Q: What does r2SCAN+rVV10 give for YNbB4 (P6/mmm)?
A: The K0 is 227 GPa.

Task: estimate the DFT (r2SCAN) result for TlF3 (Pnma).
Answer: K0 74 GPa

Task: estimate the r2SCAN+U+rVV10 result for jacobsite (MnFe2O4).
Answer: K0 176 GPa
In the lab, it shows a bulk modulus of 185 GPa (spinel).

Task: estimate the DFT (r2SCAN) result for CdZn3Te4 (I-42m, tetragonal).
Answer: K0 47 GPa

Task: estimate the DFT (r2SCAN) result for GeSb4Se4 (P-3m1, trigonal).
Answer: K0 21 GPa

Task: estimate the r2SCAN+rVV10 result for TlCuTe (P21/m, monoclinic).
Answer: K0 38 GPa

Task: estimate the DFT (r2SCAN) result for Ra3CaO4 (C2/m, monoclinic).
Answer: K0 66 GPa

Q: What does DFT (r2SCAN) give for TiNbAs (Pnma, orthorhombic)?
A: The K0 is 174 GPa.